Formula & Case & Functional & Atoms-in-molecules (AIM) charge of one nitrogen atom 2.8 Å from the defect's center [e] & Atoms-in-molecules (AIM) charge of one silicon atom 2.8 Å from the defect's center [e] & Average partial charge from Bader analysis of 2 silicon atoms 3.1 Å away from the defect center [e] & Atoms-in-molecules (AIM) charge of one oxygen atom 3.2 Å from the defect's center [e] & Atoms-in-molecules (AIM) charge of one silicon atom 3.3 Å from the defect's center [e] & Atoms-in-molecules (AIM) charge of one nitrogen atom 3.3 Å from the defect's center [e] \\
\hline
sinoite (N$_2$OSi$_2$) & O–vacancy defect pair (O$_{\mathrm{N}}$–Va$_{\mathrm{Si}}$), charge state +1 & DFT-r2SCAN & -2.28 & 3.15 & 3.13 & -1.62 & 3.12 & -2.28 \\